DFT results

Crystal & Case & Functional & Remark & Specific resistance added to the clean boundary's [fΩ m²] & Specific resistance [fΩ m²] & Mean electron reflection probability [%] & Landauer conductance per area [×10¹⁵ S/m²] \\
\hline
interstitial C at the Σ11 (113)[1-10] symmetric tilt grain boundary in fluorite CoSi2 & GB solute coverage = 1.07 atoms nm⁻² & r2SCAN + Landauer transport & this method missed its lab check on pure metals' clean boundaries; may not be converged & 0.12 & 2.11 & 62.8 & 0.2983 \\
interstitial O at the Σ3 (111)[1-10] symmetric tilt grain boundary in CsCl-type RuAl & 3.24 solute atoms per nm² & r2SCAN + Landauer transport & this method missed its lab check on pure metals' clean boundaries; may not be converged & -0.34 & 1.16 & 61.7 & 0.5307 \\
B impurity in the coherent twin boundary (Σ3 [1$\bar{1}$0](111) symmetric tilt) of FCC Cu & interstitial occupancy, solute areal density of 6.02×10¹⁴ cm⁻² & LAK + Landauer transport & the same calculation in r2SCAN missed its lab check on pure metals' clean boundaries; the solute hardly binds there; the solute's site lies off the boundary plane; may not be converged & 0.301 & 0.327 & 26.7 & 0.8178 \\
Ti solute at the Σ5 (310)[001] STGB in bcc Mo & occupying Mo lattice sites, 6.37 solutes per nm² & PBEsol + Landauer transport & the same calculation in r2SCAN missed its lab check on pure metals' clean boundaries; the solute hardly binds there; the solute's site lies off the boundary plane; may not be converged & 0.246 & 0.883 & 52.8 & 0.5973 \\
hcp Ru (10$\bar{1}$1)[1$\bar{2}$10] symmetrical tilt grain boundary containing F & occupying Ru lattice sites, 2.53 solutes per nm² & r2SCAN + Landauer transport & this method missed its lab check on pure metals' clean boundaries & 0.362 & 0.646 & 51.2 & 0.7929 \\
Mg at the Σ11 (113)[1-10] symmetric tilt grain boundary in fcc Ir & substituting for Ir, 1.17 solute atoms per nm² & r2SCAN + Landauer transport & this method missed its lab check on pure metals' clean boundaries; may not be converged & 0.095 & 0.379 & 43.6 & 1.150 \\
Cl on the Al site at the Σ3 (111)[1$\bar{1}$0] symmetric tilt grain boundary of CsCl-type NiAl & GB solute coverage = 3.52 atoms nm⁻² & LAK + Landauer transport & the same calculation in r2SCAN missed its lab check on pure metals' clean boundaries; the solute changed the boundary's structure; may not be converged & 0.552 & 1.27 & 57.8 & 0.4551 \\
L12 Al$_3$Sc Σ5 (210)[001] STGB containing Cu substituted for Sc & GB solute coverage = 0.89 atoms nm⁻² & r2SCAN + Landauer transport & this method missed its lab check on pure metals' clean boundaries; may not be converged & 0.18 & 1.72 & 49.8 & 0.2893 \\
Ag substituting for Al at the (101)[010] symmetric tilt grain boundary in θ-CuAl$_2$ & GB solute coverage = 4.34 atoms nm⁻² & LAK + Landauer transport & the same calculation in r2SCAN missed its lab check on pure metals' clean boundaries; a lower structure of the clean boundary exists; may not be converged & 0.031 & 0.708 & 40.4 & 0.5705 \\
nickel impurity at the Σ5 (210)[001] symmetric tilt boundary in fcc rhodium & occupying Rh lattice sites, 6.19 solutes per nm² & LDA + Landauer transport & the same calculation in r2SCAN missed its lab check on pure metals' clean boundaries; the solute changed the boundary's structure; what a magnetic solute adds depends strongly on the functional; the functionals differ on the solute's moment; may not be converged; its magnetic state is unsure & 0.087 & 0.404 & 48.6 & 1.205 \\